DFT results

LDA predicts that wurtzite-type AlN with lutetium substituted on 16.7% of the cation sites ((0001) film at -3% biaxial strain, one quasi-random Al40Lu8N48 cell, single domain) (remark: not checked against measurements) has a piezoelectric tensor element e33 of 1.22 C/m², a piezoelectric tensor element e31 of -0.79 C/m², a piezoelectric tensor element e15 of -0.59 C/m² and an effective piezoelectric stress coefficient e31,f of a clamped film of -1.26 C/m². RPBE-D3//r2SCAN+rVV10 predicts that AlCl3 on amorphous Al2O3 with fluorine at 7.2 per nm² (coverage 0.90 per nm², intact) (remark: not checked against measurements; one small patch, and a learned potential made the glass; counts from the monomer, though the vapour can be largely dimers; the surface is metastable, as it has a lower form; a bond of the surface opens) has an adsorption energy (negative if bound) of -1.67 eV. PBE0-D3(BJ)//ωB97X-D3(BJ) gives the gas-phase dissociative ionization e⁻ + NbCl4(NCO) → NbCl3(NCO) + Cl⁺ + 2 e⁻ (remark: not checked against measurements) a thermochemical threshold at 0 K of 15.97 eV. r2SCAN+rVV10 predicts that a slab model of the antipolar orthorhombic Pbca Hf0.5Zr0.5O2 (010) surface (free-standing, 6 cation layers) (indexed on a 10.0 × 5.2 × 5.1 Å cell, Hf and Zr in alternate planes, with 2 H2O taken up on each face per 51 Å² cell) (remark: not checked against measurements; sensitive to the arrangement of H) has a ⟨d_bond⟩ in cation layer 1 from the higher-E_vac face of 2.114 angstrom, a ⟨d_bond⟩ in cation layer 2 from the higher-E_vac face of 2.137 angstrom, a ⟨d_bond⟩ in cation layer 3 from the higher-E_vac face of 2.141 angstrom, a ⟨d_bond⟩ in cation layer 4 from the higher-E_vac face of 2.141 angstrom, a ⟨d_bond⟩ in cation layer 5 from the higher-E_vac face of 2.138 angstrom and a ⟨d_bond⟩ in cation layer 6 from the higher-E_vac face of 2.113 angstrom. PBEsol on r2SCAN geometries predicts that Pt(Ru) in cubic ruthenium aluminide (Pm-3m) (remark: not checked against measurements) has a heat of solution of platinum (references: bulk Pt and bulk Ru) of -1.42 eV. DD-PBE0 predicts that the V_O-2H complex in a-InGaZnO with In:Ga:Zn = 1:3:2 (mean over sites, Fermi level at the conduction band minimum, against ½O2 and ½H2) (remark: a learned potential made the glass; not checked against measurements) has a formation energy at charge +2 of 4.44 eV and a formation energy at charge 0 of 4.10 eV. r2SCAN+rVV10 gives an unsupported (001) nanosheet comprising 6 cationic layers of t-HfO2 (P42/nmc) (indexed on a 3.6 × 3.6 × 5.2 Å cell, with 1 × (O replaced by 2 F) on each face per 25 Å² cell) (remark: not checked against measurements; the film left that phase as it relaxed, and what it became depends on the search) an average Bader charge per cation in cation layer 1 from each surface, both sides averaged of 2.67 e, an average Bader charge per cation in cation layer 2 from each surface, both sides averaged of 2.66 e and an average Bader charge per cation in cation layer 3 from each surface, both sides averaged of 2.66 e. binary-encounter-Bethe (BEB) theory on Hartree-Fock orbitals with an ωB97M-V threshold predicts that gaseous NOI (name: iodooxonitrogen) (remark: not checked against measurements) has a total EI cross section (70 eV) of 8.01 Å², a total EI cross section (100 eV) of 7.62 Å², a total EI cross section (200 eV) of 5.91 Å², a total EI cross section (500 eV) of 3.42 Å² and a total EI cross section (1000 eV) of 2.07 Å². PBEsol on r2SCAN+rVV10 geometries gives an isolated TiO2(100) slab of 12 cation layers cleaved from bulk anatase (I41/amd) (bare) (remark: not checked against measurements; these methods wrongly put other TiO2 phases below rutile) an energy relative to bulk rutile (P42/mnm) of 68.0 meV per cation and an E_bulk(parent crystal) − E_bulk(rutile, P42/mnm) of -63.4 meV per cation. r2SCAN with HSE06 band edges + a hydrogenic model with r2SCAN's band mass gives Cu(i) in gallium(III) arsenide (in the growth that favours it most, with chemical potentials relative to the elements of 0 eV for Cu) (remark: a lower state may be missing; not checked against measurements) a formation energy in the 0 charge state with the Fermi level at the valence band maximum of 2.35 eV. scalar-relativistic CCSD(T) gives the Lu–Tl pair (neutral atoms, isolated) (lowest electronic state found, head-on collision, by centre-of-mass energy) (remark: not checked against measurements; lacks spin-orbit coupling, which matters here) a r_min(E = 1 eV) of 2.242 angstrom, a r_min(E = 3 eV) of 2.098 angstrom, a r_min(E = 10 eV) of 1.849 angstrom, a r_min(E = 30 eV) of 1.575 angstrom and a r_min(E = 100 eV) of 1.270 angstrom. ωB97M-V//ωB97X-D3(BJ) predicts that the appearance of F⁺ from gaseous PHF2 under electron impact (co-products: PHF + 2 e⁻) (remark: not checked against measurements) has a thermochemical threshold at 0 K of 22.67 eV. RPBE//rev-vdW-DF2 predicts that the reaction Al(C2H5)Cl2(a) → Al(C2H5)Cl(a) + Cl(a) on Al-terminated γ-TiAl(110) has an activation energy (E_a) relative to the adsorbed reactant state of 0.25 eV and an energy of the activated complex relative to the reactant in the gas phase of -0.71 eV. ωB97M-V//ωB97X-D3(BJ) gives the gas-phase dissociation SnCl2(NHMe2) → SnCl2 + HNMe2 (remark: not checked against measurements) a ΔE_diss(0 K) of 1.16 eV. r2SCAN+rVV10//rev-vdW-DF2 predicts that the surface reaction BO(ads) → B(ads) + O(ads) on Al/Sc-terminated Al3Sc(111) (remark: not checked against measurements; the surface itself rearranges; an adsorbed atom has sunk below the surface) has a reaction energy for separately adsorbed reactants and products of -1.00 eV. binary-encounter-Bethe (BEB) theory on Hartree-Fock orbitals with an ωB97M-V threshold gives gaseous TeOBr (name: bromooxotellurium) (remark: not checked against measurements) an ionization rate constant K_iz for Maxwellian electrons at T_e = 2 eV of 3.2e-16 m³/s, an ionization rate constant K_iz for Maxwellian electrons at T_e = 3 eV of 2.5e-15 m³/s, an ionization rate constant K_iz for Maxwellian electrons at T_e = 5 eV of 1.5e-14 m³/s and an ionization rate constant K_iz for Maxwellian electrons at T_e = 10 eV of 7.3e-14 m³/s. PBEsol predicts that Nb at the Σ9 symmetric tilt boundary with GB plane (114) and tilt axis [1-10] in bcc Mo (one solute atom per 0.84 nm²) (remark: only its sign in r2SCAN was checked against measurements) has an effect of solute on work of separation, per solute atom, Rice-Wang (positive = cohesion-enhancing, negative = embrittling), ground-state solute site on either fracture surface of 0.35 eV. r2SCAN gives an In atom (bonded to 4 O and 1 H; to 5 O without the defect; 2.03 Å from the defect) at an O vacancy holding one H (charge -1; as H on metal; the missing O was bonded to 4 In; nearest metals Ga at 1.6 Å, In at 2.2 Å, In at 2.3 Å, In at 2.6 Å and In at 3.7 Å) in a-InGaO (In:Ga = 3:1) (remark: such values missed their lab check, which had only other elements; a learned potential made the glass; it may ionize in a larger cell; metals trap two of the electrons, and in HSE06 such forms are almost never as stable as charge +1) a C_Q(¹¹⁵In) of 287 MHz and a quadrupolar asymmetry parameter η_Q of 0.32. r2SCAN+rVV10 predicts that a shorted capacitor of tetragonal (P4mm) PbTiO3 (001) between Pt(001) electrodes (13 cation planes thick, ending in TiO2, fcc Pt strained to fit the film, abrupt single-domain model) (remark: not checked against measurements) has a perpendicular strain ε_⊥ at the centre of the film, measured from bulk with the same in-plane lattice of -1.0 % and a bulk ⟨Δz⟩ (mean out-of-plane polar cation–anion offset) of 0.41 angstrom. a collision-limit estimate on r2SCAN-D4//PBE0-D3(BJ) gives the gas-phase reaction Ni(acnac)2 → Ni(acnac) + acnac (acnac: 4-methylamino-3-penten-2-onato) (remark: not checked against measurements; a ground state's spin is unsure) an upper bound on log10(k∞/s⁻¹) at 200 °C of -19.9, an upper bound on log10(k∞/s⁻¹) at 300 °C of -12.8 and an upper bound on log10(k∞/s⁻¹) at 400 °C of -7.8. optB88-vdW//rev-vdW-DF2 gives the reaction Ni(acac)* + O* → Ni* + CH3C(O)2CHC(CH3)O* on Ni(111) (acac: acetylacetonate) (remark: this method puts whole depositions too far uphill) a reaction energy for separately adsorbed reactants and products of 1.52 eV. optB88-vdW//r2SCAN+rVV10 gives the reaction O-H* + Ta(NMe2)5 → O-Ta(NMe2)4* + HNMe2 (Ta(NMe2)5 = pentakis(dimethylamido)tantalum) on Cu2O(100) with 5.6 bridging OH per nm² (a model of copper's native oxide) (1.43 nm² cell) (remark: r2SCAN+rVV10 missed its lab check on barriers) an activation energy from the adsorbed state of 0.35 eV and an E_TS relative to the separated reactants of -0.87 eV. r2SCAN+rVV10 predicts that polar orthorhombic (Pca21) ZrO2 with Y on 9.38% of the cation sites and V on 9.38% of the cation sites (stress-free, one quasi-random Zr26Y3V3O64 cell) (remark: the polar phase is strongly distorted) has a mean BEC of Y of 4.07 e, a mean BEC of Zr of 5.43 e, a mean BEC of V of 5.57 e and a mean BEC of O of -2.66 e. optB88-vdW//rev-vdW-DF2 gives the reaction RhCp(CO)2(g) + 5 HCOOH(g) → Rh(s) + 12 CO(g) + 15/2 H2(g) (remark: this method missed its lab check, putting depositions too far uphill) a reaction energy (electronic) of 12.08 eV, a free energy of reaction, ΔG_r, at 200 °C and a partial pressure of 1 bar for each gas of 1.05 eV, a free energy of reaction, ΔG_r, at 300 °C and a partial pressure of 1 bar for each gas of -0.81 eV and a free energy of reaction, ΔG_r, at 400 °C and a partial pressure of 1 bar for each gas of -2.68 eV.